Calculations on a Ga atom (neighbours O at 1.87, 1.87 and 1.91 Å; H at 1.51 Å; nearest metal In at 2.96 Å; 1.51 Å from the defect) at an O vacancy holding one H (charge -1; as H on metal; the missing O was bonded to 2 In and 1 Ga; nearest metals Zn at 1.7 Å, In at 2.0 Å, In at 2.5 Å, Zn at 3.0 Å and Ga at 3.5 Å) in amorphous InGaZnO4 (cooled at 270 K/ps) with HSE06 ΔSCF on r²SCAN geometries (remark: not checked against measurements; a learned potential made the glass; it may ionize in a larger cell; metals trap two of the electrons, and in HSE06 such forms are almost never as stable as charge +1; without the cell's charged background, about 0.2 eV higher per unit of positive charge) yield a Ga 2p XPS binding energy shift vs. the mean over Ga atoms in the defect-free film of -0.24 eV.
With PBEsol ΔSCF on r²SCAN geometries, we obtain for a Mg dopant on a Ga site (Mg_Ga) in monoclinic Ga2O3 (charge -1, on the Ga site with 6 O at 1.94 to 2.07 Å, atom: Ga with 6 O at 1.90 to 2.11 Å, 3.0 Å from the defect) (remark: such values missed their lab check, which had only other elements) a Ga 2p XPS chemical shift vs. the equivalent site in the defect-free crystal of -0.47 eV and a Ga 2p core-level binding energy shift relative to the average over Ga sites in the perfect crystal of -0.54 eV.